Calculations on an O atom (bonded to 2 Ga and 1 Zn at 1.80 to 1.97 Å) in amorphous indium gallium zinc oxide with an atomic ratio of In:Ga:Zn = 2:3:1 (undefected host, quenched structure no. 6) with r2SCAN with semicore states (remark: such values missed their lab check; a learned potential made the glass) yield a C_Q(¹⁷O) of 5.47 MHz.

Calculations on an O atom (bonded to 2 In and 1 Zn; 2.85 Å from the defect) at an O vacancy with one H 2.2 Å away (charge -1; as H on metal; the missing O was bonded to 2 In and 1 Zn; the metals nearest to the vacant site are Zn at 1.7 Å, In at 2.0 Å, In at 2.4 Å, Zn at 2.9 Å and Ga at 3.5 Å) in amorphous indium gallium zinc oxide with an atomic ratio of In:Ga:Zn = 2:1:2 with HSE06 on r2SCAN geometries (remark: such values missed their lab check; a learned potential made the glass; metals trap two of the electrons, and in HSE06 such forms are almost never as stable as charge +1) yield a C_Q(¹⁷O) of 5.31 MHz.

Calculations on an O atom (bonded to 1 In and 2 Ga; 3.19 Å from the defect) at an O vacancy holding two H (charge +2; as one H on metal and a hydroxyl; the missing O was bonded to 2 In and 2 Ga; nearest metals Ga at 2.0 Å, In at 2.3 Å, Ga at 2.3 Å, In at 3.0 Å and In at 3.3 Å) in amorphous In-Ga oxide (In:Ga = 1:1) with r2SCAN (remark: such values missed their lab check; a learned potential made the glass) yield a C_Q(¹⁷O) of 5.90 MHz and an EFG asymmetry parameter η of 0.64.

Calculations on an O atom (bonded to 2 Ga and 1 Zn; 3.99 Å from the defect) at interstitial H (charge -1; as H on metal; nearest metals Ga at 1.5 Å, Zn at 2.1 Å, Ga at 2.7 Å, Zn at 2.9 Å and Ga at 3.1 Å) in Ga-Zn-O in the amorphous phase (Ga:Zn at. ratio 1:1) with r2SCAN (remark: such values missed their lab check; a learned potential made the glass; usually not the lowest form at this charge) yield a C_Q(¹⁷O) of 5.66 MHz and an EFG asymmetry parameter η of 0.35.

With HSE06 on r2SCAN geometries, we obtain for an O atom (bonded to 1 In, 1 Ga and 2 Zn; 3.83 Å from the defect) at an O vacancy holding one H (charge +1; as H on metal; the missing O was bonded to 2 In and 2 Zn; nearest metals Zn at 1.8 Å, In at 2.0 Å, In at 2.5 Å, Zn at 2.7 Å and In at 3.5 Å) in amorphous indium gallium zinc oxide with an atomic ratio of In:Ga:Zn = 2:1:3 (remark: such values missed their lab check; a learned potential made the glass) a C_Q(¹⁷O) of -3.08 MHz.

With r2SCAN with semicore states, we obtain for an O atom (bonded to 4 Zn at 1.90 to 2.01 Å) in Ga-Zn-O in the amorphous phase (Ga:Zn at. ratio 1:2) (undefected host, quenched structure no. 5) (remark: such values missed their lab check; a learned potential made the glass) a C_Q(¹⁷O) of -1.30 MHz.

Calculations on an O atom (bonded to 1 Ga and 2 Zn; 2.80 Å from the defect) at an O vacancy (charge 0; the missing O was bonded to 2 Ga and 1 Zn; nearest metals Zn at 1.5 Å, Ga at 1.6 Å, Ga at 1.8 Å, Ga at 3.1 Å and Ga at 3.3 Å) in Ga-Zn-O in the amorphous phase (Ga:Zn at. ratio 2:1) with HSE06 on r2SCAN geometries (remark: such values missed their lab check; a learned potential made the glass) yield a C_Q(¹⁷O) of 5.37 MHz.

Calculations on an O atom (bonded to 1 Ga and 3 Zn; 3.16 Å from the defect) at an O vacancy with one H 2.4 Å away (charge -1; as H on metal; the missing O was bonded to 4 Zn; the metals nearest to the vacant site are Zn at 1.6 Å, Zn at 1.6 Å, Zn at 1.8 Å, Zn at 2.3 Å and Zn at 3.2 Å) in Ga-Zn-O in the amorphous phase (Ga:Zn at. ratio 1:5) with r2SCAN (remark: such values missed their lab check; a learned potential made the glass; the structure isn't a minimum in HSE06; it may ionize in a larger cell; metals trap two of the electrons, and in HSE06 such forms are almost never as stable as charge +1) yield a C_Q(¹⁷O) of 3.34 MHz and an EFG asymmetry parameter η of 0.69.

Calculations on an O atom (neighbours Ga at 1.80 Å (which has 4 O), Ga at 1.98 Å (5 O), In at 2.29 Å (6 O); 2.59 Å from the defect) at an O vacancy holding one H (charge +1; as H on metal; the missing O was bonded to 1 In and 3 Ga; nearest metals Ga at 1.9 Å, Ga at 1.9 Å, Ga at 2.4 Å, In at 2.7 Å and Ga at 3.2 Å) in amorphous In-Ga oxide (In:Ga = 1:2) with r2SCAN (remark: such values missed their lab check; a learned potential made the glass) yield a C_Q(¹⁷O) of -3.94 MHz and an EFG asymmetry parameter η of 0.59.

Calculations on an O atom (bonded to 3 In at 2.11 to 2.15 Å) in amorphous In-Zn oxide (In:Zn = 5:1) (defect-free, quenched sample 3) with r2SCAN with semicore states (remark: such values missed their lab check; a learned potential made the glass) yield a C_Q(¹⁷O) of 4.93 MHz.

Calculations on an O atom (bonded to 2 In and 1 Ga at 1.84 to 2.18 Å) in In-Ga-O in the amorphous phase (In:Ga at. ratio 1:5) (undefected host, quenched structure no. 4) with LAK on r2SCAN geometries (remark: such values missed their lab check; a learned potential made the glass) yield a C_Q(¹⁷O) of 5.21 MHz.

With HSE06 on r2SCAN geometries, we obtain for an O atom (neighbours Ga at 1.85 Å (which has 4 O), Zn at 1.91 Å (4 O), In at 2.16 Å (5 O); 1.68 Å from the defect) at an O vacancy (charge +2; the missing O was bonded to 1 In, 1 Ga and 2 Zn; nearest metals Zn at 1.9 Å, Ga at 2.0 Å, Zn at 2.4 Å, In at 2.5 Å and Ga at 3.2 Å) in amorphous InGaZnO4 (a-InGaZnO4) (remark: such values missed their lab check; a learned potential made the glass) a C_Q(¹⁷O) of 4.52 MHz and an EFG asymmetry parameter η of 0.69.

Calculations on an O atom (bonded to 1 In and 2 Zn; to 1 In and 3 Zn without the defect; 2.91 Å from the defect) at interstitial H (charge -1; as a hydroxyl; nearest metals Zn at 2.2 Å, Zn at 2.4 Å, Zn at 2.5 Å, Zn at 2.5 Å and Zn at 2.6 Å) in In-Zn-O in the amorphous phase (In:Zn at. ratio 1:3) with HSE06 on r2SCAN geometries (remark: such values missed their lab check; a learned potential made the glass; it may ionize in a larger cell; metals trap two of the electrons, and in HSE06 such forms are almost never as stable as charge +1) yield a C_Q(¹⁷O) of 5.47 MHz.

Calculations on an O atom (bonded to 2 Ga and 1 Zn; 3.95 Å from the defect) at an O vacancy with one H 3.8 Å away (charge -1; as H on metal; the missing O was bonded to 3 Ga; the metals nearest to the vacant site are Ga at 1.4 Å, In at 2.1 Å, Zn at 2.4 Å, Ga at 3.3 Å and Ga at 3.4 Å) in amorphous indium gallium zinc oxide with an atomic ratio of In:Ga:Zn = 1:3:2 with HSE06 on r2SCAN geometries (remark: such values missed their lab check; a learned potential made the glass; metals trap two of the electrons, and in HSE06 such forms are almost never as stable as charge +1) yield a C_Q(¹⁷O) of 4.97 MHz.

With LAK on r2SCAN geometries, we obtain for an O atom (bonded to 2 In, 1 Ga and 1 Zn; 3.98 Å from the defect) at an O vacancy holding one H (charge -1; as H on metal; the missing O was bonded to 4 In; nearest metals In at 1.8 Å, In at 2.1 Å, In at 2.5 Å, In at 2.5 Å and Ga at 3.4 Å) in amorphous In-Ga-Zn oxide (In:Ga:Zn = 4:1:1) (remark: such values missed their lab check; a learned potential made the glass; it may ionize in a larger cell; metals trap two of the electrons, and in HSE06 such forms are almost never as stable as charge +1) a C_Q(¹⁷O) of 3.32 MHz.

With LAK on r2SCAN geometries, we obtain for an O atom (bonded to 4 In; 3.06 Å from the defect) at interstitial H (charge -1; as a hydroxyl; nearest metals In at 2.4 Å, In at 2.7 Å, In at 2.7 Å, In at 3.3 Å and In at 3.4 Å) in In-Zn-O in the amorphous phase (In:Zn at. ratio 2:1) (remark: such values missed their lab check; a learned potential made the glass; it may ionize in a larger cell; metals trap two of the electrons, and in HSE06 such forms are almost never as stable as charge +1) a C_Q(¹⁷O) of 0.63 MHz.